compound & system & theory & remark & ²H C_Q [MHz] & η$_Q$ \\
\hline
amorphous InGaZnO4 of low density (5.53 g/cm³) & H atom (neighbours Zn at 1.63 Å (which has 3 O), Zn at 1.71 Å (3 O); nearest O at 2.60 and 2.69 Å) at interstitial H (charge -1; as H on metal; nearest metals Zn at 1.6 Å, Zn at 1.7 Å, Zn at 2.5 Å, Zn at 2.9 Å and Zn at 3.1 Å) & DFT-r2SCAN & such values missed their lab check, which had only other elements; a learned potential made the glass; usually not the lowest form at this charge; includes a lasting rearrangement of the glass & 0.053 & 0.72 \\